{"formula": "CuSn₂", "sg": "#62", "xc": "DFT-r2SCAN", "reflectance (450 nm) [%]": 78, "reflectance (550 nm) [%]": 81, "reflectance (633 nm) [%]": 80, "reflectance (650 nm) [%]": 81}